Calculated properties

Calculations on the (100) surface of Hf2NiZnN [P4/nmm] (10.2 Å film) with SevenNet-0 (machine-learned potential) yield a surface energy of 1.13 J m-2.
Calculations on Ag4B2In2PSe7 [P1] (small pair separation) with HSE06 yield a theoretical maximum bandgap in the neighbourhood of the Fermi energy of 1.270 eV and a theoretical gap between the highest occupied and lowest unoccupied levels of 0.000 eV.
Calculations on the (11-20) surface of ScAuIn [P63/mmc] (9.5 Å film) with PBEsol yield a work function of 4.16 eV.
Calculations on the (100) face of Al3In2Sb5 [I-4m2] (4.5 Å thick film) with r2SCAN yield a surface energy of 0.47 J m-2.
Calculations on a (110) slab of CoMn2Zn (thickness ~8 Å, Ge replacing the outermost Zn atoms) with HSE06 yield a magnetization M of 2.25 μB per atom.
Calculations on GdCuGa3 [I4mm] with mBEEF yield a magnetization M of 1.43 μB per atom.
With HSE06, we obtain for the (101) surface of Al8Si [I4/mmm] (3.6 Å film) (remark: doubtful) an average DOS within approximately ±0.2 eV of the Fermi level of 0.606 states/eV per atom.
With PBEsol, we obtain for Ge replacing As in As2Sc3Se [C2/m] (1 out of 10) an average DOS within approximately ±0.4 eV of the Fermi level of 0.280 states/eV per atom.
Calculations on AlCo4Ni3 [P4/mmm] with r2SCAN yield a magnetization M of 1.06 μB per atom.
Calculations on CrOs5V6 [Immm] with PET-OMat-S (machine-learned potential) yield a θD from elastic constants of 419.0 K.
With HSE06, we obtain for Sn5Ge7 [P-4m2] an average DOS within approximately ±0.4 eV of the Fermi level of 0.051 states/eV per atom.
With r2SCAN, we obtain for the (100) face of BaMgO5Y2 [Immm] (7.5 Å thick film) a surface energy of 1.30 J m-2.
Calculations on In replacing Sb in PdPt2Sb2 [R-3m] (1 out of 14) with MS1 yield an average DOS within approximately ±0.4 eV of the Fermi level of 0.390 states/eV per atom.
With MS-PBEl, we obtain for Mn replacing Ti (site 1 of 3) in SiTi5 [Cmmm] (1 out of 30) an average DOS within approximately ±0.4 eV of the Fermi level of 1.232 states/eV per atom.
Experimentally, CoPd (Fm-3m) has a saturation moment per atom of 1.16 μB (extrapolated to 0 K and infinite field, magnetic induction). Calculations on CoPd [P-6m2] with TASK yield a magnetization M of 1.15 μB per atom.
Calculations on Ir replacing Ru in Ba2LaO6Ru [P-1] (1 out of 4) with HSE06 (remark: not the ground state) yield a theoretical gap between the highest occupied and lowest unoccupied levels of 1.235 eV, a total magnetic moment per cell of 11 μB and a maximum local spin moment of 1.898 μB.
With AM05, we obtain for Al2C4TaTi5 [P-3m1] an average DOS within approximately ±0.4 eV of the Fermi level of 0.354 states/eV per atom.
Calculations on the (11-20) face of Br6CdSbTl [P312] (10.7 Å thick film) with HSE06 yield a theoretical direct gap Eg,dir of 3.722 eV.
Calculations on the (100) face of Te3TiZr [P2_1/m] (13.5 Å thick film) with r2SCAN yield a surface energy of 0.66 J m-2.
Calculations on the (100) face of Au3Lu [Pmmn] (7.4 Å thick film) with PBEsol yield a surface energy of 1.16 J m-2.
Calculations on the (111) face of Ba2IrO6 [Fm-3m] (14.0 Å thick film) with LDA yield an average DOS within approximately ±0.2 eV of the Fermi level of 0.652 states/eV per atom.
With SevenNet-l3i5 (machine-learned potential), we obtain for a neutral vacant Ga site (next to 6 Ga and 6 Ti) in CGaNbTi [P-6m2] (pure-element reservoirs, 32-atom supercell) a defect formation energy of 2.27 eV.
Calculations on a neutral H interstitial in Y2ZnAl [P4/mmm] (32-atom cell, from the pure elements) with HSE06 (remark: doubtful: it includes the strain energy of another functional's geometry) yield a defect formation energy of -0.27 eV.
With HSE06, we obtain for the (11-20) surface of CsAcSSe [R3m] (6.7 Å film) an E_vac − E_CBM of 1.66 eV.